At the r2SCAN level, GeNb2O6 (R3m) (at 300 K) shows a κL along a of 2.1 W/mK, a κL along b of 2.1 W/mK and a lattice thermal conductivity along [001] of 1.9 W/mK.
At the r2SCAN level, Ca₃SnH₂ (Cmcm) (T = 300 K) shows a κL along a of 2.1 W/mK, a κL along b of 1.8 W/mK and a lattice thermal conductivity along [001] of 3.3 W/mK.
At the r2SCAN level, YAgSeS (Cmm2) (T = 300 K) shows a phonon thermal conductivity of 1.6 W/mK, a lattice thermal conductivity κ_pure of isotopically pure material of 1.6 W/mK, a lattice contribution to the thermal conductivity with 100 nm grains of 1.2 W/mK, a phonon thermal diffusivity of 0.96 mm²/s, an isochoric heat capacity Cv of 1.70 MJ/(m³ K) and a heat-capacity-weighted anharmonic phonon linewidth as a percentage of frequency of 4.1.
At the r²SCAN+U level, Mg₂Mn(PO₄)₂ (P2₁/c) (T = 300 K) shows a phonon thermal conductivity of 5.2 W/mK, a lattice thermal conductivity κ_pure of isotopically pure material of 5.2 W/mK, a lattice contribution to the thermal conductivity with 100 nm grains of 3.8 W/mK, a phonon thermal diffusivity of 2.4 mm²/s, an isochoric heat capacity Cv of 2.16 MJ/(m³ K) and a heat-capacity-weighted anharmonic phonon linewidth as a percentage of frequency of 1.8.
According to r²SCAN+U, ZnAlCrO₄ (Imma) (T = 300 K) has a phonon thermal conductivity of 34 W/mK, a lattice thermal conductivity κ_pure of isotopically pure material of 35 W/mK, a lattice contribution to the thermal conductivity with 100 nm grains of 15 W/mK, a phonon thermal diffusivity of 11 mm²/s, an isochoric heat capacity Cv of 2.94 MJ/(m³ K) and a heat-capacity-weighted anharmonic phonon linewidth as a percentage of frequency of 0.71.
According to r2SCAN, SrTb₂O₄ (Pnma) (T = 300 K) has a phonon thermal conductivity of 4.0 W/mK, a lattice thermal conductivity κ_pure of isotopically pure material of 4.0 W/mK, a lattice contribution to the thermal conductivity with 100 nm grains of 3.0 W/mK, a phonon thermal diffusivity of 1.7 mm²/s, an isochoric heat capacity Cv of 2.37 MJ/(m³ K) and a heat-capacity-weighted anharmonic phonon linewidth as a percentage of frequency of 2.9.
At the r²SCAN+rVV10 level, cinnabar-type HgSe (P3₂21) (T = 300 K) shows a phonon thermal conductivity of 0.66 W/mK, a lattice thermal conductivity κ_pure of isotopically pure material of 0.66 W/mK, a lattice contribution to the thermal conductivity with 100 nm grains of 0.57 W/mK, a phonon thermal diffusivity of 0.43 mm²/s, an isochoric heat capacity Cv of 1.54 MJ/(m³ K) and a heat-capacity-weighted anharmonic phonon linewidth as a percentage of frequency of 4.1. Experimentally, HgSe (F-43m) has a thermal conductivity of 0.01 W/(cm K), or 1 W/(m K) (300 K, lattice part).
According to r²SCAN+rVV10, CmTeCl (P4/nmm) (T = 300 K) has a phonon thermal conductivity of 3.4 W/mK, a lattice thermal conductivity κ_pure of isotopically pure material of 3.4 W/mK, a lattice contribution to the thermal conductivity with 100 nm grains of 2.7 W/mK, a phonon thermal diffusivity of 2.2 mm²/s, an isochoric heat capacity Cv of 1.52 MJ/(m³ K) and a heat-capacity-weighted anharmonic phonon linewidth as a percentage of frequency of 2.2.
At the r²SCAN+U level, Y₂MnF₈ (C2/m) (T = 300 K) shows a phonon thermal conductivity of 2.8 W/mK, a lattice thermal conductivity κ_pure of isotopically pure material of 2.8 W/mK, a lattice contribution to the thermal conductivity with 100 nm grains of 2.5 W/mK, a phonon thermal diffusivity of 0.94 mm²/s, an isochoric heat capacity Cv of 3.02 MJ/(m³ K) and a heat-capacity-weighted anharmonic phonon linewidth as a percentage of frequency of 5.2.
At the r2SCAN level, MgHfNi₂Bi₂ (I4̄2d) (T = 600 K) shows a phonon thermal conductivity of 3.5 W/mK, a lattice thermal conductivity κ_pure of isotopically pure material of 3.5 W/mK, a lattice contribution to the thermal conductivity with 100 nm grains of 2.5 W/mK, a phonon thermal diffusivity of 1.7 mm²/s, an isochoric heat capacity Cv of 2.06 MJ/(m³ K) and a heat-capacity-weighted anharmonic phonon linewidth as a percentage of frequency of 2.0.
According to r2SCAN, Cu₂Si₂As₃P (C2) (T = 600 K) (remark: metallic, and in good metals electrons carry most of the heat; the lattice part leaves out scattering by electrons, so may be too high) has a κL along a of 4.8 W/mK, a κL along b of 4.8 W/mK and a lattice thermal conductivity along [001] of 3.7 W/mK.
According to r2SCAN, Cd₄BeS₅ (I4̄) (T = 300 K) has a phonon thermal conductivity of 5.8 W/mK, a lattice thermal conductivity κ_pure of isotopically pure material of 5.9 W/mK, a lattice contribution to the thermal conductivity with 100 nm grains of 2.3 W/mK, a phonon thermal diffusivity of 3.5 mm²/s, an isochoric heat capacity Cv of 1.64 MJ/(m³ K) and a heat-capacity-weighted anharmonic phonon linewidth as a percentage of frequency of 1.2.
At the r²SCAN+U level, Bi₂MgMnO₆ (R3) (T = 300 K) shows a phonon thermal conductivity of 3.8 W/mK, a lattice thermal conductivity κ_pure of isotopically pure material of 3.8 W/mK, a lattice contribution to the thermal conductivity with 100 nm grains of 2.4 W/mK, a phonon thermal diffusivity of 1.4 mm²/s, an isochoric heat capacity Cv of 2.75 MJ/(m³ K) and a heat-capacity-weighted anharmonic phonon linewidth as a percentage of frequency of 3.7.
At the r2SCAN level, SrCaCuO₃ (C2/m) (T = 300 K) shows a phonon thermal conductivity of 6.5 W/mK, a lattice thermal conductivity κ_pure of isotopically pure material of 6.6 W/mK, a lattice contribution to the thermal conductivity with 100 nm grains of 4.6 W/mK, a phonon thermal diffusivity of 2.5 mm²/s, an isochoric heat capacity Cv of 2.61 MJ/(m³ K) and a heat-capacity-weighted anharmonic phonon linewidth as a percentage of frequency of 2.2.
At the r²SCAN+rVV10 level, Sr₂ZnSbP (Cmc2₁) (T = 600 K) shows a κL along a of 1.7 W/mK, a κL along b of 0.77 W/mK and a lattice thermal conductivity along [001] of 0.87 W/mK.
According to r²SCAN+rVV10, Ba3MgUS6 (R-3c) (at 300 K) has a phonon thermal conductivity of 2.1 W/mK, a lattice thermal conductivity κ_pure of isotopically pure material of 2.1 W/mK, a lattice contribution to the thermal conductivity with 100 nm grains of 1.4 W/mK, a phonon thermal diffusivity of 1.4 mm²/s, an isochoric heat capacity Cv of 1.48 MJ/(m³ K) and a heat-capacity-weighted anharmonic phonon linewidth as a percentage of frequency of 2.4.
According to r²SCAN+U, BaNi(SeO4)2 (R-3) (at 300 K) has a phonon thermal conductivity of 2.7 W/mK, a lattice thermal conductivity κ_pure of isotopically pure material of 2.7 W/mK, a lattice contribution to the thermal conductivity with 100 nm grains of 2.2 W/mK, a phonon thermal diffusivity of 1.2 mm²/s, an isochoric heat capacity Cv of 2.26 MJ/(m³ K) and a heat-capacity-weighted anharmonic phonon linewidth as a percentage of frequency of 2.3.
According to r2SCAN, La₂Te₄O₁₁ (C2/c) (T = 600 K) has a κL along a of 1.3 W/mK, a κL along b of 0.98 W/mK and a lattice thermal conductivity along [001] of 1.1 W/mK.
At the r²SCAN+rVV10 level, CdGa4Sb4S (R3m) (at 300 K) shows a phonon thermal conductivity of 13 W/mK, a lattice thermal conductivity κ_pure of isotopically pure material of 13 W/mK, a lattice contribution to the thermal conductivity with 100 nm grains of 5.4 W/mK, a phonon thermal diffusivity of 9.0 mm²/s, an isochoric heat capacity Cv of 1.41 MJ/(m³ K) and a heat-capacity-weighted anharmonic phonon linewidth as a percentage of frequency of 0.80.
According to r2SCAN, reidite (ZrSiO₄) (T = 600 K) has a phonon thermal conductivity of 7.9 W/mK, a lattice thermal conductivity κ_pure of isotopically pure material of 8.0 W/mK, a lattice contribution to the thermal conductivity with 100 nm grains of 6.1 W/mK, a phonon thermal diffusivity of 2.1 mm²/s, an isochoric heat capacity Cv of 3.70 MJ/(m³ K) and a heat-capacity-weighted anharmonic phonon linewidth as a percentage of frequency of 1.9.
According to r2SCAN, Sr₂Cu₂O₅ (Pbam) (T = 300 K) has a κL along a of 2.8 W/mK, a κL along b of 2.8 W/mK and a lattice thermal conductivity along [001] of 3.6 W/mK.
At the r2SCAN level, Rb₂Li₂SiO₄ (P1̄) (T = 300 K) shows a κL along a of 1.5 W/mK, a κL along b of 1.4 W/mK and a lattice thermal conductivity along [001] of 1.1 W/mK.
At the r²SCAN+rVV10 level, GeSeS (Pmm2) (T = 600 K) shows a phonon thermal conductivity of 7.8 W/mK, a lattice thermal conductivity κ_pure of isotopically pure material of 8.0 W/mK, a lattice contribution to the thermal conductivity with 100 nm grains of 6.1 W/mK, a phonon thermal diffusivity of 4.7 mm²/s, an isochoric heat capacity Cv of 1.67 MJ/(m³ K) and a heat-capacity-weighted anharmonic phonon linewidth as a percentage of frequency of 2.2.
At the r²SCAN+U level, MnZrO3 (R3c) (at 600 K) shows a phonon thermal conductivity of 3.6 W/mK, a lattice thermal conductivity κ_pure of isotopically pure material of 3.6 W/mK, a lattice contribution to the thermal conductivity with 100 nm grains of 2.8 W/mK, a phonon thermal diffusivity of 1.1 mm²/s, an isochoric heat capacity Cv of 3.19 MJ/(m³ K) and a heat-capacity-weighted anharmonic phonon linewidth as a percentage of frequency of 6.0.
According to r2SCAN, LaIrO₃ (Pnma) (T = 300 K) has a phonon thermal conductivity of 6.6 W/mK, a lattice thermal conductivity κ_pure of isotopically pure material of 6.7 W/mK, a lattice contribution to the thermal conductivity with 100 nm grains of 4.7 W/mK, a phonon thermal diffusivity of 2.5 mm²/s, an isochoric heat capacity Cv of 2.64 MJ/(m³ K) and a heat-capacity-weighted anharmonic phonon linewidth as a percentage of frequency of 2.3.
According to r2SCAN, Lu₄Zr₃O₁₂ (P1̄) (T = 600 K) has a κL along a of 2.5 W/mK, a κL along b of 3.0 W/mK and a lattice thermal conductivity along [001] of 2.5 W/mK.
According to r2SCAN, CeHo₃S₆ (P2₁/m) (T = 600 K) has a κL along a of 1.3 W/mK, a κL along b of 2.1 W/mK and a lattice thermal conductivity along [001] of 1.7 W/mK.
According to r²SCAN+rVV10, BaCuScTe₂Se (Cmcm) (T = 600 K) has a phonon thermal conductivity of 1.2 W/mK, a lattice thermal conductivity κ_pure of isotopically pure material of 1.2 W/mK, a lattice contribution to the thermal conductivity with 100 nm grains of 1.1 W/mK, a phonon thermal diffusivity of 0.82 mm²/s, an isochoric heat capacity Cv of 1.52 MJ/(m³ K) and a heat-capacity-weighted anharmonic phonon linewidth as a percentage of frequency of 7.6.
At the r²SCAN+rVV10 level, Ba4SiAs4 (P-43n) (at 300 K) shows a phonon thermal conductivity of 1.4 W/mK, a lattice thermal conductivity κ_pure of isotopically pure material of 1.4 W/mK, a lattice contribution to the thermal conductivity with 100 nm grains of 0.93 W/mK, a phonon thermal diffusivity of 1.2 mm²/s, an isochoric heat capacity Cv of 1.21 MJ/(m³ K) and a heat-capacity-weighted anharmonic phonon linewidth as a percentage of frequency of 2.0.
According to r²SCAN+rVV10, TlHoSe₂ (R3̄m) (T = 300 K) has a phonon thermal conductivity of 1.6 W/mK, a lattice thermal conductivity κ_pure of isotopically pure material of 1.6 W/mK, a lattice contribution to the thermal conductivity with 100 nm grains of 1.2 W/mK, a phonon thermal diffusivity of 1.1 mm²/s, an isochoric heat capacity Cv of 1.44 MJ/(m³ K) and a heat-capacity-weighted anharmonic phonon linewidth as a percentage of frequency of 2.5.
According to r2SCAN, Ca₃GeO₄Cl₂ (Pnma) (T = 300 K) has a κL along a of 0.91 W/mK, a κL along b of 1.7 W/mK and a lattice thermal conductivity along [001] of 1.3 W/mK.
At the r²SCAN+rVV10 level, SrCa3Se4 (Cmmm) (at 300 K) shows a κL along a of 10 W/mK, a κL along b of 8.8 W/mK and a lattice thermal conductivity along [001] of 11 W/mK.